1. cubic AlSb, Si_{i} defect, charge +2, no free-carrier scattering, 1e20 defects/cm³, 300 K, relaxation-time approximation: r2SCAN + T-matrix and Boltzmann transport (remark: this method missed its lab check on dopants that give free carriers; the defect's scattering is probably a little low) 50% accumulation frequency of the lattice thermal conductivity 1.1 THz, phonon MFP at 50% thermal conductivity accumulation 720 nm
2. β-Ga2O3, Pd_{Ga} defect, octahedral Ga site, charge +1, no free-carrier scattering, 1e20 defects/cm³, 300 K, relaxation-time approximation: PBEsol (partly with r2SCAN force constants) + T-matrix and Boltzmann transport (remark: the same calculation in r2SCAN missed its lab check on dopants that give free carriers; the defect's scattering is probably a little low) 50% accumulation frequency of the lattice thermal conductivity 2.2 THz, phonon MFP at 50% thermal conductivity accumulation 76 nm
3. bixbyite In2O3, Au_{In} defect, S6-symmetric In site, neutral, 1e20 defects/cm³, 300 K, relaxation-time approximation: PBEsol (partly with r2SCAN force constants) + T-matrix and Boltzmann transport (remark: the same calculation in r2SCAN missed its lab check) 50% accumulation frequency of the lattice thermal conductivity 1.4 THz, phonon MFP at 50% thermal conductivity accumulation 120 nm
4. rutile SnO2 [P42/mnm], Cl_{O} defect, charge +1, no free-carrier scattering, 1e20 defects/cm³, 300 K, relaxation-time approximation: HSE06 (partly with r2SCAN force constants) + T-matrix and Boltzmann transport (remark: the same calculation in r2SCAN missed its lab check on dopants that give free carriers; the defect's scattering is probably a little low; rough, as an atom is too loosely held to be harmonic) 50% accumulation frequency of the lattice thermal conductivity 2.8 THz, phonon MFP at 50% thermal conductivity accumulation 77 nm
5. zinc-blende ZnSe [F-43m], F_{Se} defect, charge +1, F relaxed off the site, no free-carrier scattering, 1e20 defects/cm³, 300 K, relaxation-time approximation: r2SCAN + T-matrix and Boltzmann transport (remark: this method missed its lab check on dopants that give free carriers; the defect's scattering is probably a little low; rough, as a distortion around the defect is nearly unstable) 50% accumulation frequency of the lattice thermal conductivity 1.3 THz, phonon MFP at 50% thermal conductivity accumulation 45 nm
6. zinc-blende GaSb, Sn_{Sb} defect, charge -1, no free-carrier scattering, 1e20 defects/cm³, 300 K, relaxation-time approximation: r2SCAN + T-matrix and Boltzmann transport (remark: this method missed its lab check on dopants that give free carriers; the defect's scattering is probably a little low) 50% accumulation frequency of the lattice thermal conductivity 1.1 THz, phonon MFP at 50% thermal conductivity accumulation 610 nm
7. zinc-blende GaAs [F-43m], Ti_{Ga} defect, neutral, 1 unpaired electron, 1e20 defects/cm³, 300 K, relaxation-time approximation: r2SCAN + T-matrix and Boltzmann transport (remark: this method missed its lab check; leaves out scattering by the defect's spin or reorientation) 50% accumulation frequency of the lattice thermal conductivity 1.7 THz, phonon MFP at 50% thermal conductivity accumulation 110 nm
8. periclase (MgO), Cu_{i} defect, charge +2, 1 unpaired electron, no free-carrier scattering, 1e20 defects/cm³, 300 K, relaxation-time approximation: HSE06 (partly with r2SCAN force constants) + T-matrix and Boltzmann transport (remark: the same calculation in r2SCAN missed its lab check on dopants that give free carriers; the defect's scattering is probably a little low; leaves out scattering by the defect's spin or reorientation; may not be converged in the phonon mesh; rough, as an atom is too loosely held to be harmonic) 50% accumulation frequency of the lattice thermal conductivity 6.8 THz, phonon MFP at 50% thermal conductivity accumulation 16 nm
9. wurtzite GaN, Na_{i} defect, charge +1, no free-carrier scattering, 1e20 defects/cm³, 300 K, relaxation-time approximation: r2SCAN + T-matrix and Boltzmann transport (remark: this method missed its lab check on dopants that give free carriers; the defect's scattering is probably a little low) 50% accumulation frequency of the lattice thermal conductivity 2.2 THz, phonon MFP at 50% thermal conductivity accumulation 980 nm
10. ZnInGaO4 [R3m], Ag_{In} defect, ordered model, neutral, 2 unpaired electrons, 1e20 defects/cm³, 300 K, relaxation-time approximation: r2SCAN + T-matrix and Boltzmann transport (remark: this method missed its lab check; leaves out scattering by the defect's spin or reorientation; the change in the bonds probably reaches beyond the atoms calculated; the real, disordered material conducts heat much less well) 50% accumulation frequency of the lattice thermal conductivity 1.7 THz, phonon MFP at 50% thermal conductivity accumulation 170 nm
11. 4H-SiC [P63mc], Ca on C's site, 4H polytype, hexagonal (h) C site, charge +2, Ca relaxed off the site, no free-carrier scattering, 1e20 defects/cm³, 300 K, relaxation-time approximation: r2SCAN + T-matrix and Boltzmann transport (remark: this method missed its lab check on dopants that give free carriers; the defect's scattering is probably a little low; may not be converged in the phonon mesh; rough, as its electronic state depends on the k-points) 50% accumulation frequency of the lattice thermal conductivity 2.1 THz, phonon MFP at 50% thermal conductivity accumulation 2000 nm
12. beta-Si3N4 [P63/m], P on Si's site, charge -3, P relaxed off the site, like an interstitial beside a vacancy, no free-carrier scattering, 1e20 defects/cm³, 300 K, relaxation-time approximation: PBEsol (partly with r2SCAN force constants) + T-matrix and Boltzmann transport (remark: the same calculation in r2SCAN missed its lab check on dopants that give free carriers; the defect's scattering is probably a little low; may not be converged in the phonon mesh; this method makes the pure crystal's conductivity far too high) 50% accumulation frequency of the lattice thermal conductivity 2.6 THz, phonon MFP at 50% thermal conductivity accumulation 360 nm
13. α-Al2O3 [R-3c], Fe on Al's site, charge +1, 2 unpaired electrons, no free-carrier scattering, 1e20 defects/cm³, 300 K, relaxation-time approximation: HSE06 (partly with r2SCAN force constants) + T-matrix and Boltzmann transport (remark: the same calculation in r2SCAN missed its lab check on dopants that give free carriers; the defect's scattering is probably a little low; leaves out scattering by the defect's spin or reorientation; the change in the bonds probably reaches beyond the atoms calculated) 50% accumulation frequency of the lattice thermal conductivity 4.5 THz, phonon MFP at 50% thermal conductivity accumulation 53 nm
14. wurtzite BeO, Ga_{Be} defect, charge -1, no free-carrier scattering, 1e20 defects/cm³, 300 K, relaxation-time approximation: PBEsol (partly with r2SCAN force constants) + T-matrix and Boltzmann transport (remark: the same calculation in r2SCAN missed its lab check on dopants that give free carriers; the defect's scattering is probably a little low) 50% accumulation frequency of the lattice thermal conductivity 9.5 THz, phonon MFP at 50% thermal conductivity accumulation 28 nm
15. zinc-blende InP [F-43m], Ni_{i} defect, charge +1, 1 unpaired electron, no free-carrier scattering, 1e20 defects/cm³, 300 K, relaxation-time approximation: r2SCAN + T-matrix and Boltzmann transport (remark: this method missed its lab check on dopants that give free carriers; the defect's scattering is probably a little low; leaves out scattering by the defect's spin or reorientation) 50% accumulation frequency of the lattice thermal conductivity 1.1 THz, phonon MFP at 50% thermal conductivity accumulation 420 nm
16. Ge-I, Cr_{Ge} defect, neutral, 2 unpaired electrons, 1e20 defects/cm³, 300 K, relaxation-time approximation: PBEsol (partly with r2SCAN force constants) + T-matrix and Boltzmann transport (remark: the same calculation in r2SCAN missed its lab check; leaves out scattering by the defect's spin or reorientation; from a small supercell, whose images affect the defect strongly; the host's gap nearly or wholly closes in this functional; sensitive to a small gap between the defect's levels) 50% accumulation frequency of the lattice thermal conductivity 0.96 THz, phonon MFP at 50% thermal conductivity accumulation 630 nm